Calculated properties

Compound, System, Functional, Remark, ¹⁷O quadrupole coupling constant (C_Q) [MHz]
low-density a-InGaZnO4 model with ρ = 5.53 g·cm⁻³, "O atom (bonded to 2 In and 1 Zn at 1.93 to 2.05 Å), melt-quench model no. 7, without defects", HSE06 on r2SCAN geometries, such values missed their lab check; a learned potential made the glass, 5.95